Simulation summary

Cd(C₁₀H₁₂N₂O₈)(H₂O)²⁻ ion in water solution, distorted pentagonal bipyramidal, singlet, ligand bound by 2 amine N and 4 carboxyl O; ligand, in any protonation state: ethylenediaminetetraacetate | B3LYP-D4/C-PCM with no outer waters | d(O–H) of the most positively charged hydrogen 0.970 Å | zero-point vibrational energy (ZPVE) 681.6 kJ/mol | coordination number of the Cd center 7
Sn(C₂H₄NO₂)(OH)₅²⁻ ion in water solution, octahedral, singlet, ligand bound by 1 amine N; ligand, in any protonation state: glycinate | B3LYP-D4/C-PCM with no outer waters | d(O–H) of the most positively charged hydrogen 0.969 Å | zero-point vibrational energy (ZPVE) 350.4 kJ/mol | coordination number of the Sn center 6
[RuO₂(H₂PO₄)(OH)(H₂O)] in water, trigonal bipyramidal, singlet, ligand bound by 1 phosphoryl O, protonated at phosphoryl O ×2; ligand, in any protonation state: phosphate | B3LYP-D4/C-PCM with no outer waters (remark: a closed shell was kept, though an open one is lower) | d(O–H) of the most positively charged hydrogen 0.975 Å | zero-point vibrational energy (ZPVE) 223.3 kJ/mol | coordination number of the Ru center 5
[Bi(C₆H₆O₇)(H₂O)₅]+ in aqueous media, distorted dodecahedral, singlet, ligand bound by 1 alcohol OH and 2 carboxyl O, protonated at carboxyl O and coordinated alcohol O; ligand, in any protonation state: citrate | B3LYP-D4/C-PCM with no outer waters | d(O–H) of the most positively charged hydrogen 0.978 Å | zero-point vibrational energy (ZPVE) 654.9 kJ/mol | coordination number of the Bi center 8
Au(C₃H₂O₄)(OH)²⁻ ion in water solution, linear, singlet, ligand bound by 1 carboxyl O; ligand, in any protonation state: malonate | B3LYP-D4/C-PCM with no outer waters | d(O–H) of the most positively charged hydrogen 0.969 Å | zero-point vibrational energy (ZPVE) 172.0 kJ/mol | coordination number of the Au center 2
aqueous [Ru(C2H8N2)(OH)(H2O)3]⁺, octahedral, singlet, ligand bound by 2 amine N; ligand, in any protonation state: ethylenediamine | B3LYP-D4/C-PCM with no outer waters | d(O–H) of the most positively charged hydrogen 0.970 Å | zero-point vibrational energy (ZPVE) 532.5 kJ/mol | coordination number of the Ru center 6
[Sb(H₂PO₄)₂(OH)(H₂O)] in water, seesaw, singlet, ligand bound by 2 phosphoryl O, protonated at phosphoryl O ×4; ligand, in any protonation state: phosphate | B3LYP-D4/C-PCM with no outer waters | d(O–H) of the most positively charged hydrogen 0.974 Å | zero-point vibrational energy (ZPVE) 300.9 kJ/mol | coordination number of the Sb center 4
aqueous [Sn(C2H8N2)(OH)]⁺, distorted trigonal pyramidal, singlet, ligand bound by 2 amine N; ligand, in any protonation state: ethylenediamine | B3LYP-D4/C-PCM with no outer waters | d(O–H) of the most positively charged hydrogen 0.970 Å | zero-point vibrational energy (ZPVE) 333.7 kJ/mol | coordination number of the Sn center 3